Simulation summary

GeAs2O7 (space group P63/m) by DFT-HSE06 -> calculated smallest direct gap 4.790 eV
orthorhombic KCNS, +3% strain along [100], no Poisson relaxation by HSE06@PBE -> calculated smallest direct gap 5.350 eV
CdMnSi (space group P4/nmm), constrained to the MgMnSi lattice by rVV10 -> near-Fermi-level density of states (DOS, window half-width ≈ 0.2 eV) 0.547 states/eV per atom, degree of spin polarisation around EF -9.41 %, highest spin magnetic moment among all atomic sites 1.774 Bohr magnetons
In4Al3Sb7 (space group R3m), +1.5% equibiaxial strain in (0001) by DFT-PBEsol -> volume per atom 33 Å^3/atom
KHCl2 (space group R-3m) by HISS -> volume per atom 31 Å^3/atom
SrTa4O11 (space group P6322), at 4 GPa by DFT-r2SCAN -> calculated smallest direct gap 4.207 eV
ordered Si2.5Sn1.5C (space group Cm), +1% uniaxial strain parallel to [010] by SevenNet-0 (machine-learned potential) -> volume per atom 20 Å^3/atom
W2NbS4Te2 (space group P3m1) by HSE06+D3(BJ) (remark: doubtful: it includes the strain energy of another functional's geometry) -> E_form -0.7 eV/atom
CoNi2Si4 (space group R-3m) by MACE-MPA-0 (machine-learned potential) (remark: without LO-TO splitting) -> highest-frequency Γ mode without LO–TO splitting 346 cm⁻¹
Li3BiO4 (space group P2/c) by DFT-HSE06 -> D_calc 5.995 g/cm³, mean nearest-neighbour (NN) spacing 2.065 Å, unit cell dimension a 5.172 Å, unit-cell parameter b 6.278 Å, lattice parameter c 5.256 Å, β angle of the conventional unit cell 107.5 deg
SrS3 (strontium trisulfide) (space group Aea2), -2.4% equibiaxial strain in (001) by vdW-DF3-opt1 -> calculated VBM–CBM gap 1.1 eV
LaYSiN2O2 (space group P3m1), on the lattice of LaYCN2O2 by DFT-PBEsol -> conduction-band effective mass 0.37 m_0
Ba2SrBr6 (space group P-62m) by r2SCAN+D3(BJ) -> directionally averaged hole effective mass (harmonic mean) 1.069 m_0
Tl2GeTe (space group I-42d) by DFT-HSE06 -> calculated VBM–CBM gap 0.0 eV
C6Al2Cl10N2S4 (space group P-1), at 1 GPa by GLLB-SC (remark: doubtful) -> conduction-band effective mass 2.38 m_0
FeCoNi2 (space group I4/mmm), -2.4% equibiaxial strain in (001) by DFT-r2SCAN -> near-Fermi-level density of states (DOS, window half-width ≈ 0.2 eV) 0.503 states/eV per atom, avg. Fermi velocity vF 4.512 10⁵ m/s, degree of spin polarisation around EF -48.04 %, highest spin magnetic moment among all atomic sites 2.937 Bohr magnetons, strain energy per atom 14.65 meV atom⁻¹, average in-plane stress (tensile positive) -9.198 GPa
TaMoCo4Al2 (space group P4/mmm) by WC -> magnetic moment per atom 0.5 μ_B/atom
Cr5Ir (space group P4/mmm), at 4 GPa by DFT-PBEsol -> degree of spin polarisation around EF 4.80 %
ZrPo (space group P63/mmc) by DFT-r2SCAN -> wavenumber of the lowest-lying optical phonon at the Brillouin zone centre (negative if imaginary) 75.89 cm⁻¹
AgCu3 (space group C2/m), +2.4% equibiaxial strain in (001) by SCAN -> near-Fermi-level density of states (DOS, window half-width ≈ 0.2 eV) 0.297 states/eV per atom, avg. Fermi velocity vF 10.32 10⁵ m/s
ScNbCoZn (space group P4mm) by MACE-MPA-0 (machine-learned potential) -> modulus of rigidity (Hill average) 31.48 GPa, VRH Young's modulus 86.75 GPa, elastic stiffness coefficient c11 143.1 GPa, elastic stiffness coefficient c12 108.8 GPa, elastic stiffness coefficient c13 106.8 GPa, elastic stiffness coefficient c33 135.9 GPa
ordered Ta0.5Nb0.5Fe2Pt (space group P4/mmm), ferromagnetic by DFT-r2SCAN -> near-Fermi-level density of states (DOS, window half-width ≈ 0.4 eV) 0.596 states/eV per atom, degree of spin polarisation around EF -60.43 %, highest spin magnetic moment among all atomic sites 2.185 Bohr magnetons
Pt4CoCu5 (space group C2/m) by BEEF-vdW -> volume per atom 14 Å^3/atom
Ga6AlN2As5 (space group Cm), -2.4% uniaxial strain parallel to [010] by DFT-HSE06 -> volume per atom 19 Å^3/atom
In2B3N5 (space group I-4m2) by AM05 (remark: doubtful: it includes the strain energy of another functional's geometry) -> E_form -0.4 eV/atom
beta-Li3TaO4 (space group C2/c), +1% uniaxial strain along [001] by DFT-PBEsol -> strain energy per atom 0.379 meV atom⁻¹, applied uniaxial stress (σ > 0 for tension) 1.536 GPa
Sr2AuZn (space group P21/m) by mBEEF -> near-Fermi-level density of states (DOS, window half-width ≈ 0.2 eV) 0.698 states/eV per atom
PdNi6Ge4 (space group P3m1) by DFT-r2SCAN -> near-Fermi-level density of states (DOS, window half-width ≈ 0.4 eV) 0.544 states/eV per atom
Mg2C3 (space group Pnnm), at 6 GPa by DFT-PBEsol -> energy at which optical absorption first reaches 10 per micrometre 2.978 eV, reflectance at 589 nm 23.98 %, refractive index at a wavelength of 589 nm 2.919, optical extinction coefficient at a wavelength of 589 nm 0.000, refractive index at a wavelength of 193 nm 1.699, optical extinction coefficient at a wavelength of 193 nm 0.788
ordered Ta1.5Nb0.5Ru (space group Pm) by DFT-r2SCAN -> volume per atom 16 Å^3/atom
La3LuCo4Sn2 (space group Amm2), at 1.5 gigapascals by BEEF-vdW (remark: doubtful) -> volume per atom 21 Å^3/atom
Ca2AgBiTe4 (space group P2/m) by optPBE-vdW -> directionally averaged hole effective mass (harmonic mean) 0.312 m_0